Calculated properties

Calculations on neutral I on the Bi site (I_Bi) in rhombohedral AgBiAsI [R3m] (28-atom simulation cell, with respect to the elemental phases) with PBEsol (remark: doubtful: it includes the strain energy of another functional's geometry) yield a formation energy E_f of 0.1 eV.
Calculations on the cubic TiNbRu2(110) surface [Fm-3m] (film 6.6 angstroms in thickness) with r2SCAN yield a workfunction of 4.5 eV.
With HSE06@PBE, we obtain for InGaS2 [P3m1] a calculated Eg (direct) of 1.724 eV.
Calculations on the corundum-type In2O3(0001) surface [R-3c] (film 14.6 angstroms in thickness) with HSE06@PBE yield an IP of 7.6 eV. In the lab, In2O3 (Ia-3) shows an ionisation energy of 8.15 eV.
With PBE, we obtain for Pb replacing Y (Pb_Y) in monoclinic In2YAlN4 [Pm] (site fraction 1/4) (remark: doubtful: it includes the strain energy of another functional's geometry) a substitution energy E_sub of 4.9 eV.
With r2SCAN+D3(BJ)-ATM, we obtain for Nb2MoN3 [Cmcm] (remark: doubtful: it includes the strain energy of another functional's geometry) an enthalpy of formation of -1.0 eV atom⁻¹.
With LDA, we obtain for the monoclinic Mg3Zn2O5(100) surface [C2/m] (film 8.7 angstroms in thickness) a calculated Eg (direct) of 0.188 eV.
With PBE, we obtain for orthorhombic MoW2O9 [Cmmm] a max. Γ phonon freq. (computed cell) of 935.3 cm⁻¹.
Calculations on SiGeO4 [C2221] with PBE+D3 (remark: doubtful: it includes the strain energy of another functional's geometry) yield an energy relative to the composition-weighted average of SiO2 and GeO2 in their P41212 forms of 9.060 meV/atom.
With PBE, we obtain for P substituting for O in In2CO [R3m] (1 in 7) a cell length a of 3.685 Å, a unit-cell edge length c of 18.00 Å, an avg. dopant–NN distance (4 neighbors) of 2.520 Å and a volume change per atom of 3.025 %.
With MS2, we obtain for hexagonal ZrWN2 [P-6] a V/N of 12 Å³ per atom.
Calculations on an ultrathin sheet of monoclinic In4Te2SeS [Pm] (number of layers: 1) with PBEsol+D3(BJ) (remark: doubtful) yield an electron affinity of 4.3 eV.
Calculations on the (11-20) surface of Zn2PI [R3m] (8.1 Å film) with revPBE yield a calculated VBM–CBM gap of 2.1 eV.
Calculations on tetragonal Na2Se [I4/mmm] with LDA yield a Voigt–Reuss–Hill shear modulus of 16.44 GPa and a VRH Young's modulus of 41.36 GPa.
Calculations on the tetragonal Li4BaN2(110) surface [I41/amd] (film 4.1 angstroms in thickness) with PBE+D4 yield an electron affinity of 1.9 eV.
With PBE, we obtain for the CuAu-type NaBi(110) surface (film 7.2 angstroms in thickness) an E_surf of 0.4 J m⁻².